Simulation summary

Task: estimate the DFT (r2SCAN) result for Y3Cu2Ag4 (C2/m).
Answer: elastic constant C11 89.8 GPa, elastic constant C12 77.3 GPa, elastic constant C13 60.8 GPa, elastic constant C22 114 GPa, elastic constant C23 76.1 GPa and elastic constant C33 86.8 GPa

Task: estimate the r2SCAN+rVV10 result for Cs2Pt3US6 (Fmmm).
Answer: elastic constant C44 19.9 GPa, elastic constant C55 11.2 GPa and elastic constant C66 15.6 GPa

Task: estimate the r2SCAN+U result for SrFeSn(PO4)3 (R-3).
Answer: mean atoms-in-molecules (AIM) charge on Sr 1.73 e, mean atoms-in-molecules (AIM) charge on Fe 2.09 e, mean atoms-in-molecules (AIM) charge on Sn 2.77 e, mean atoms-in-molecules (AIM) charge on P 3.90 e and mean atoms-in-molecules (AIM) charge on O -1.52 e

Task: estimate the r2SCAN+U+rVV10 shifted to the HSE06 gap result for FeSb(PO4)2 (P2_1/m).
Answer: RI (long-wavelength limit) 1.91, electronic dielectric constant 3.64, n(589 nm) 1.99, long-wavelength Δn 0.136, optical birefringence at 589 nm 0.182 and Vd 12

Q: What does DFT (r2SCAN) give for YZrNi10 (Pmmm)?
A: The unscreened plasma frequency is 3.85 eV, the √⟨v_F²⟩ is 3.26 ×10⁵ m/s, the resistivity–mean free path product (ρλ) is 12.4 ×10⁻¹⁶ Ω m², the minimum plasma frequency is 3.43 eV, the maximum plasma frequency is 4.27 eV and the best-axis ρλ is 10.1 ×10⁻¹⁶ Ω m².

Q: What does DFT (r2SCAN) give for the 193Ir nuclear gamma resonance (NGR) spectrum of Ti5FeIr6 (Immm)?
A: The average isomer shift relative to Ir metal is 1.17 mm/s.

Q: What does DFT (r2SCAN) give for La2RuCuN (P4/mmm)?
A: The spectral reflectance R(λ) at 450 nm is 45 %, the spectral reflectance R(λ) at 550 nm is 58 %, the spectral reflectance R(λ) at 633 nm is 61 % and the spectral reflectance R(λ) at 650 nm is 62 %.

Task: estimate the DFT (r2SCAN) result for Cu2PS4 (I-42m).
Answer: Im ε_inter at ħω = 0.5 eV 8.8, Im ε_inter at ħω = 0.75 eV 5.8, Im ε_inter at ħω = 1 eV 6.1, Im ε_inter at ħω = 1.25 eV 1.5, Im ε_inter at ħω = 1.5 eV 2.3 and Im ε_inter at ħω = 2 eV 2.0

Task: estimate the r2SCAN+rVV10 result for As4Se2S3 (C2/c).
Answer: in-plane electron mass 0.54 m0, m*_DOS (electrons) 1.8 m0, 300 K effective density of conduction-band states NC 6e+19 per cm³, energy offset of the second conduction band from the first 0.19 eV, effective hole mass 0.73 m0 and in-plane hole effective mass 0.51 m0

Task: estimate the DFT (r2SCAN) result for Zr3Co8Al (P3m1).
Answer: d ln M/d ln V 1.54 and hydrostatic bulk modulus 159 GPa

Task: estimate the DFT (r2SCAN) result for Ca6Rh2Pt (Immm).
Answer: g(EF) 0.56 per eV per atom

Q: What does DFT (r2SCAN) give for La3Cu2Sn7 (Cmmm)?
A: The NN Cu–Sn separation is 2.53 Å and the NN La–Sn separation is 3.30 Å.

Task: estimate the r2SCAN+rVV10 result for Cs2PtBr4 (P4/mmm).
Answer: bulk modulus 12 GPa

Q: What does r2SCAN+rVV10 give for SnBiAs2 (R-3m)?
A: The 5s-projected local density of states at the Fermi level per eV per tin atom is 0.21, the 5p-projected local density of states at the Fermi level per eV per tin atom is 0.17, the 6s-projected local density of states at the Fermi level per eV per bismuth atom is 0.051, the 6p-projected local density of states at the Fermi level per eV per bismuth atom is 0.32, the 4s-projected local density of states at the Fermi level per eV per arsenic atom is 0.027 and the 4p-projected local density of states at the Fermi level per eV per arsenic atom is 0.42.

Q: What does DFT (r2SCAN) give for V5Fe2 (C2/m)?
A: The elastic constant C44 is 59.1 GPa, the elastic constant C55 is 77.0 GPa, the elastic constant C66 is 53.7 GPa, the elastic constant C15 is -29.6 GPa, the elastic constant C25 is 4.2 GPa and the elastic constant C35 is 29.4 GPa.

Task: estimate the DFT (r2SCAN) result for Ca2PdZn4Ge3 (P-4m2).
Answer: Ge 4p electron count per atom (filled states) 4.0 and EF-referenced center of mass of the occupied Ge 4p partial DOS -2.92 eV